First-principles data

Q: What does r2SCAN ΔSCF on r2SCAN+rVV10 geometries give for a surface O atom (bonded to 2 Hf, and to O of the adsorbate; 2.2 Å below the adsorbate-free surface's top heavy atom) beside adsorbed atomic O on amorphous HfO2 surface at a coverage of 6.7 OH per nm² (adsorbed at an areal density of 0.84/nm²) (remark: its lab check passed, but had no case like this; one small patch, and a learned potential made the glass; a bond of the surface opens)?
A: The initial-state contribution to the O 1s core-level shift relative to the substrate peak is 1.75 eV.

Task: estimate the r2SCAN ΔSCF on r2SCAN+rVV10 geometries result for an O atom (in a molecule with no bond to the surface; bonded to H and O; accepting an H bond from O) of intact adsorbed H2O2 on α-cristobalite SiO2(101) with 4.9 single silanols per nm² (coverage 0.61 per nm²) (remark: not checked against measurements).
Answer: initial-state part of the O 1s shift (relative to O bonded to H and O in gaseous H2O2) 1.32 eV

Task: estimate the r2SCAN ΔSCF on r2SCAN+rVV10 geometries result for a surface O atom (bonded to H and 2 La, and to Mo of the adsorbate; donating an H bond to O; 0.3 Å below the adsorbate-free surface's top heavy atom) beside the adsorbed product of the step O-H* + MoO2Cl2 → O-MoO2Cl* + HCl on (0001)-oriented hexagonal La2O3 with a hydroxylated surface carrying 10.0 OH sites per nm² (adsorbed at an areal density of 0.83/nm²) (remark: its lab check passed, but had no case like this; one of several forms of this termination; the surface is metastable, as it has a lower form; the substrate's O line converged slowly; the product may have lower forms).
Answer: initial-state contribution to the O 1s core-level shift relative to the substrate peak 2.14 eV

Task: estimate the r2SCAN ΔSCF on r2SCAN+rVV10 geometries result for a surface O atom (bonded to 2 Al, and to O of the adsorbate; level with the adsorbate-free surface's top heavy atom) beside adsorbed atomic O on clean amorphous Al2O3 surface (adsorbed at an areal density of 0.90/nm²) (remark: one small patch, and a learned potential made the glass).
Answer: initial-state contribution to the O 1s core-level shift relative to the substrate peak 1.11 eV

Q: What does r2SCAN ΔSCF on r2SCAN+rVV10 geometries give for an O atom (in C5HF6O2; bonded to C, and to Zr of the surface; one of 2 alike) of reacted hexafluoroacetylacetone (enol) (split into C5HF6O2 (on Zr) and H (on O)) on hydroxylated (-111) face of monoclinic-phase ZrO2 bearing 4.5 bridging OH groups per square nanometer (adsorbed at an areal density of 0.75/nm²) (remark: its lab check passed, but had no case like this; other products may be lower)?
A: The initial-state contribution to the O 1s core-level shift relative to the substrate peak is 1.56 eV.

Task: estimate the r2SCAN ΔSCF on r2SCAN+rVV10 geometries result for an O atom (in Cl2MoO; bonded to Mo, and to Si of the surface) of reacted MoOCl4 (split into Cl2MoO (on Si) and 2 × Cl (on Si)) on bare Si(100), with buckled dimers (p(2×2)) (coverage 0.85 per nm²) (remark: not checked against measurements; other products may be lower).
Answer: ΔBE_initial(O 1s) vs. O bonded to Mo in MoOCl4(g) -1.08 eV

Q: What does r2SCAN ΔSCF on r2SCAN+rVV10 geometries give for an O atom (bonded to Mo, and to Mg of the surface; O-Mo 1.72 Å, O-surface Mg 2.13 Å) of intact adsorbed MoO2Cl2 on clean MgO(100) slab (adsorbed at an areal density of 0.71/nm²) (remark: not checked against measurements; a bond of the surface opens)?
A: The ΔBE_initial(O 1s) vs. O bonded to Mo in MoO2Cl2(g) is -1.75 eV.

Q: What does PBEsol ΔSCF on HSE06 geometries give for an O atom (bonded to 2 Si at 1.63 to 1.68 Å with an angle of 121°; 3.3 Å from the defect's centre; 0.5 Å into the Si from the interface) at a Si dangling bond (backed by three Si, a model of the Pb1 centre) (charge 0; spin moment 1 μB; 1.1 Å into the Si from the interface) in a stack of SiO2 on Si(001) under 1.5% biaxial tension (remark: atoms' shifts narrowly missed their lab check; one small model of the interface; includes this model's interface dipole)?
A: The initial-state part of ΔEB(O 1s) w.r.t. the mean EB of interior sites in amorphous SiO2 with the defect absent is -0.12 eV and the core-hole relaxation contribution to the O 1s chemical shift vs. the defect-free a-SiO2 interior average is -1.44 eV.

Task: estimate the PBEsol ΔSCF on HSE06 geometries result for an O atom (bonded to 2 Si at 1.62 Å with an angle of 166°; 2.3 Å from the defect's centre; 1.8 Å into the amorphous SiO2 from the interface at the C face (000-1) of 4H-SiC) at interstitial H (charge 0; spin moment 1 μB; 0.3 Å into the amorphous SiO2 from the interface at the C face (000-1) of 4H-SiC) in a stack of 4H-SiC with SiO2 films on its polar faces (remark: atoms' shifts narrowly missed their lab check; one small model of the interface).
Answer: initial-state part of ΔEB(O 1s) w.r.t. the mean EB of interior sites in amorphous SiO2 with the defect absent 0.28 eV and core-hole relaxation contribution to the O 1s chemical shift vs. the defect-free a-SiO2 interior average -0.63 eV

Task: estimate the r2SCAN ΔSCF on r2SCAN+rVV10 geometries result for an O atom (in C2H5O3Zn; bonded to O and C) of the adsorbed product of the step O-ZnEt* + O3 → O-Zn(CH2CH2-OOOH)* (earlier: ZnEt2 binds at O-H and loses Et as C2H6) on hydroxyl-covered wurtzite-type ZnO(0001) bearing 5.6 bridge-bonded OH groups per square nanometer (adsorbed at an areal density of 0.92/nm²) (remark: not checked against measurements; the slab has an unscreened polarization field; the product may have lower forms).
Answer: initial-state O 1s CLS vs O bonded to O in O3(g) -2.26 eV